Task: estimate the ωB97M-V/C-PCM//B3LYP-D4 with no outer waters and a literature proton hydration energy result for the aqueous equilibrium [Cu(SO4)(H2O)5] ⇌ [Cu(SO4)(OH)(H2O)3]⁻ + H2O + H⁺ (ligand, in any protonation state: sulfate) (remark: the same calculation in ωB97M-V/SMD missed its lab check).
Answer: acid dissociation constant (pKa) at 25 °C 6.4